Si-I, sulfur–selenium complex (S_Si–Se_Si), charge +1, spin 1/2, about C3v symmetry, nucleus: Si with 3 Si at 2.33 to 2.35 Å and 1 Se at 2.41 Å, 4.77 Å from the atom with the most spin, mean of 3 alike by HSE06 (remark: probably depends on the cell's size; sensitive to the k-mesh) → net spin on the atom (in its Voronoi cell) 0.046 electrons, net s spin on the atom (in its PAW sphere) 0.002 electrons, net p spin on the atom (in its PAW sphere) 0.014 electrons, net d spin on the atom (in its PAW sphere) 0.001 electrons
beta-Si3N4 (space group P63/m), vanadium (V, which isn't a vacancy) on Si's site, charge 0, spin 1/2, about Cs symmetry, nucleus: Si with 4 N at 1.71 to 1.74 Å, 2.96 Å from the atom with the most spin, mean of 2 alike by DD-PBE0 on HSE06 geometries (remark: the isotropic part lacks core polarization) → isotropic ²⁹Si hyperfine coupling a -20.5 MHz, axial ²⁹Si hyperfine coupling b (A∥ = a + 2b) -1.65 MHz
one adsorbed tantalum atom at a step with a triangular microfacet (B type) on the (111) surface of aluminum by r2SCAN+rVV10 (remark: this method missed its lab check on metal adatoms; one such structure, met by chance) → adsorption energy from the free atom, once it has entered or rearranged the surface -8.630 eV
crystalline CaF2 (space group Fm-3m), etch reaction CaF2(s) + 2 HI(g) → CaI2(g) + 2 HF(g) by ωB97M-V//r2SCAN+rVV10 (remark: only r2SCAN+rVV10 has a lab check's verdict) → overall reaction energy per atom removed 3.91 eV
amorphous In-Ga-Zn oxide (In:Ga:Zn = 1:1:2), Zn atom (bonded to 4 O; 3.21 Å from the defect) at an O vacancy holding two H (charge 0; as two H on metals; the missing O was bonded to 2 In and 2 Zn; nearest metals Zn at 1.8 Å, In at 2.2 Å, In at 2.4 Å, Zn at 2.6 Å and Ga at 3.3 Å) by r2SCAN (remark: not checked against measurements; a learned potential made the glass; with the core hole its sign may differ) → initial-state Zn 1s binding-energy shift (relative to its element's mean in the defect-free film) -0.14 eV, initial-state Zn 1s binding-energy shift (relative to the same atom without the defect) -0.07 eV
F_O in amorphous In-Ga-Zn-O (In:Ga:Zn = 5:1:6), nearest neighbors of the original O atom: In (2.03 Å), Zn (2.05 Å), In (2.09 Å), Zn (2.44 Å) by HISS (remark: a learned potential made the glass; not checked against measurements; one site in one model) → Fermi level, counted upwards from the conduction band minimum, at which the ion takes two electrons and parts into a neutral O vacancy and a distant ion (charge +1) 0.06 eV
V atom occupying an Zr site in amorphous Cu50Zr50, unweighted average over sites by PBEsol on r2SCAN geometries (remark: not checked against measurements; a learned potential made the glass; only 1 site gave a value; sites were chosen for an easy hop of the host's atom) → binding energy to a neighbouring Zr vacancy (positive if they attract) -0.37 eV, barrier to hop into a neighbouring Zr vacancy 0.69 eV
Pd(111) with 3.8×10¹⁴ cm⁻² F adsorbed on the terrace, etch step *PdF + *F → PdF2(g) (the Pd is an adatom, and takes F from the terrace), 1.05 nm² surface cell by r2SCAN+rVV10 (remark: not checked against measurements; r2SCAN+rVV10's magnetism here may be an artefact) → reaction energy (to the adsorbed products, before desorption) -0.77 eV, reaction energy (to the adsorbed product in its lowest form found) -0.92 eV